At the rev-vdW-DF2 level, ZrNbFe4Sn2 (P4/mmm, #123) shows a magnetic moment of 0.0 μB per atom.

At the r²SCAN+rVV10 level, Ag2CuSbO4 (Cm, #8) (remark: the magnetic order is undecided) shows a magnetic moment of 0.1 μB per atom.

At the DFT-PBEsol level, ScVN2 (Fd-3m, #227) (remark: the magnetic order is undecided) shows a magnetic moment of 0.0 μB per atom.

According to r²SCAN+rVV10, Zr(CO3)2 (C2/c, #15) has a magnetic moment of 0.0 μB per atom.

According to DFT-r2SCAN, Li7PS2 (R-3) has a magnetic moment of 0.0 μB per atom.

According to r²SCAN+U, ZnV4O9 (P4/n, #85) has a magnetic moment of 0.0 μB per atom.

At the r²SCAN+rVV10 level, YRuVO6 (Pc, #7) shows a magnetic moment of 0.0 μB per atom.

At the DFT-r2SCAN level, KSiON (Ima2) shows a magnetic moment of 0.0 μB per atom.

At the r²SCAN+rVV10 level, La2Sn2O5 (P21/m, #11) shows a magnetic moment of 0.0 μB per atom.

According to DFT-r2SCAN, V2MnIn5 (P4/mbm, #127) has a magnetic moment of 0.0 μB per atom.

At the r²SCAN+rVV10 level, Sc2RuCd (Fm-3m, #225) shows a magnetic moment of 0.0 μB per atom.

According to DFT-r2SCAN, Zr5GaBi (I4/mmm, #139) has a magnetic moment of 0.0 μB per atom.

According to DFT-r2SCAN, YNiIr (Imma) has a magnetic moment of 0.0 μB per atom.

According to DFT-r2SCAN, Ag2Cu(SO4)F2 (Cm, #8) (remark: the magnetic order is undecided) has a magnetic moment of 0.1 μB per atom.

According to DFT-r2SCAN, SrPt (Cmcm, #63) has a magnetic moment of 0.0 μB per atom.

At the DFT-r2SCAN level, La5Ta2O12 (C2/m, #12) shows a magnetic moment of 0.0 μB per atom.